DFT results

| crystal | system | theory | remark | result |
|---|---|---|---|---|
| pristine TiN(100) | reaction BuNH2 → C4H10N* + H* (by C-H scission, on the surface's metal atoms; BuNH2 = butylamine), 1.16 nm² cell, gas at 10 Pa | transition-state theory on optB88-vdW//r²SCAN+rVV10 | r2SCAN+rVV10 missed its lab check on sticking probabilities | Arrhenius parameter Ea for the rate constant from the adsorbed state at 250 °C 1.62 eV; log10 of the forward rate constant from the adsorbed state (s⁻¹) at 250 °C -3.3; log10 of the backward rate constant (s⁻¹) at 250 °C 3.4; log10 of the reactive sticking coefficient at 250 °C -9.5 |
| amorphous Al2O3 with 7.2 OH/nm² | reaction [C3H7O]* + Mo(CO)6 → [C3H7O]Mo(CO)5* + CO at a full inhibitor layer of isopropanol (bound by iPrOH + OH* → C3H7O* + H2O; 3.6 per nm²), 1.11 nm² cell, gas at 10 Pa | transition-state theory on HSE06-D3(BJ)//r²SCAN+rVV10 | not checked against measurements; one patch of a glass that a learned potential made; the slab has a lower form; with estimated vibrations | Arrhenius parameter Ea for the rate constant from the adsorbed state at 250 °C 1.79 eV; log10 of the forward rate constant from the adsorbed state (s⁻¹) at 250 °C -5.0; log10 of the backward rate constant (s⁻¹) at 250 °C 10.3; log10 of the reactive sticking coefficient at 250 °C -17.9 |
| amorphous SiO2 with 4.1 OH/nm² | reaction [C4H10O2Si]H* + Ru(EtCp)2 → [C4H10O2Si]Ru(EtCp)* + EtCpH (Ru(EtCp)2 = bis(ethylcyclopentadienyl)ruthenium) at a full inhibitor layer of butyltrihydroxysilane (bound by Si(nBu)(OH)3 + H* → SiC4H11O2* + H2O; 2.8 per nm²), 1.45 nm² cell, gas at 10 Pa | transition-state theory on optB88-vdW//r²SCAN+rVV10 | not checked against measurements; one patch of a glass that a learned potential made; the slab has a lower form; with estimated vibrations | Arrhenius parameter Ea for the rate constant from the adsorbed state at 250 °C 1.86 eV; log10 of the forward rate constant from the adsorbed state (s⁻¹) at 250 °C -6.9; log10 of the backward rate constant (s⁻¹) at 250 °C 4.8; Ea for desorption of the gaseous product (Arrhenius, 250 °C) 1.62 eV; decadic logarithm of the rate constant for release of the gaseous product from the surface in s⁻¹ at 250 °C 2.2; log10 of the reactive sticking coefficient at 250 °C -17.1 |
| bare Ru(0001) surface | reaction Ta(NMe2)5 → C10H29N5Ta* + H* (by C-H scission; Ta(NMe2)5 = pentakis(dimethylamido)tantalum) at a full inhibitor layer of butanethiol (bound by BuSH → C4H9S* + ½ H2; 5.7 per nm²), less one molecule per cell,, 1.57 nm² cell, gas at 10 Pa | transition-state theory on optB88-vdW//r²SCAN+rVV10 | not checked against measurements; from a constrained structure, not a true saddle; with estimated vibrations | Arrhenius parameter Ea for the rate constant from the adsorbed state at 250 °C 4.48 eV; log10 of the forward rate constant from the adsorbed state (s⁻¹) at 250 °C -33.6; log10 of the reactive sticking coefficient at 250 °C -44.9 |
| amorphous Si3N4 film surface with NH2 and NH site densities of 4.3 and 4.3 nm⁻², respectively | reaction N-H* + Ru(tmm)(CO)3 → N-Ru(CO)3(tmm·H)* (Ru(tmm)(CO)3 = tricarbonyl(trimethylenemethane)ruthenium) at a full inhibitor layer of hexafluoroacetylacetone (enol) (bound by Hhfac + NH2* → C5HO2F6* + NH3; 1.7 per nm²), less one molecule per cell,, 1.16 nm² cell, gas at 10 Pa | transition-state theory on ωB97M-V//r²SCAN+rVV10 | not checked against measurements; its edge-sharing tetrahedra may be unusually reactive; one patch of a glass that a learned potential made; the slab has a lower form; with estimated vibrations | Arrhenius parameter Ea for the rate constant from the adsorbed state at 250 °C 1.39 eV; log10 of the forward rate constant from the adsorbed state (s⁻¹) at 250 °C -0.4; log10 of the backward rate constant (s⁻¹) at 250 °C 2.4; log10 of forward reaction events per site per second at 250 °C, disregarding the reverse reaction -6.9 |
| bare W(110) surface | reaction [C3H7O]* + Mo(CO)6 → [C3H7O]Mo(CO)5* + CO at a full inhibitor layer of isopropanol (bound by iPrOH → C3H7O* + ½ H2; 4.0 per nm²), less one molecule per cell,, 1.48 nm² cell, gas at 10 Pa | transition-state theory on optB88-vdW//r²SCAN+rVV10 | not checked against measurements; from a constrained structure, not a true saddle; the top may be a constrained point on the way into the layer; with estimated vibrations | Arrhenius parameter Ea for the rate constant from the adsorbed state at 250 °C 0.85 eV; log10 of the forward rate constant from the adsorbed state (s⁻¹) at 250 °C 5.2; log10 of the reactive sticking coefficient at 250 °C -9.1 |
| amorphous HfO2 with 6.7 OH per nm² | reaction Hf(NMe2)4 → HfC8H24N4(H)* (in which the surface's O-H bond parts, with what it took from the surface in brackets; Hf(NMe2)4 = tetrakis(dimethylamido)hafnium) at a full inhibitor layer of benzenethiol (bound by PhSH + OH* → C6H5S* + H2O; 4.2 per nm²), 1.19 nm² cell, gas at 10 Pa | transition-state theory on optB88-vdW//r²SCAN+rVV10 | not checked against measurements; an unconfirmed saddle; one patch of a glass that a learned potential made; other bonds change too; with estimated vibrations | Arrhenius parameter Ea for the rate constant from the adsorbed state at 250 °C 2.47 eV; log10 of the forward rate constant from the adsorbed state (s⁻¹) at 250 °C -13.9; log10 of forward reaction events per site per second at 250 °C, disregarding the reverse reaction -20.4 |
| bare Cu(111) surface | reaction [C6H13S]* + Ru(tmm)(CO)3 → [C6H13S]Ru(tmm)(CO)2* + CO (Ru(tmm)(CO)3 = tricarbonyl(trimethylenemethane)ruthenium) at a full inhibitor layer of hexanethiol (bound by HexSH → C6H13S* + ½ H2; 6.1 per nm²), less one molecule per cell,, 1.48 nm² cell, gas at 10 Pa | transition-state theory on rev-vdW-DF2//r²SCAN+rVV10 | not checked against measurements; a structure isn't fully relaxed; from a constrained structure, not a true saddle; with estimated vibrations | Arrhenius parameter Ea for the rate constant from the adsorbed state at 250 °C 3.52 eV; log10 of the forward rate constant from the adsorbed state (s⁻¹) at 250 °C -20.9; log10 of the reactive sticking coefficient at 250 °C -34.8 |
| bare Mo(110) | reaction MoO2Cl2 → MoO2Cl* + Cl* at a full inhibitor layer of ethanol (bound by EtOH → C2H5O* + ½ H2; 5.9 per nm²), less one molecule per cell,, 1.54 nm² cell, gas at 10 Pa | transition-state theory on r²SCAN+rVV10 | not checked against measurements; an unconfirmed saddle; the reference layer relaxed to a lower form; with estimated vibrations | Arrhenius parameter Ea for the rate constant from the adsorbed state at 400 °C 0.07 eV; log10(ν / s⁻¹) of the reaction out of the adsorbed state at 400 °C 13.2; log10 of the forward rate constant from the adsorbed state (s⁻¹) at 400 °C 12.7; log10 of the backward rate constant (s⁻¹) at 400 °C 12.1; log10 of forward reaction events per site per second at 400 °C, disregarding the reverse reaction 4.2 |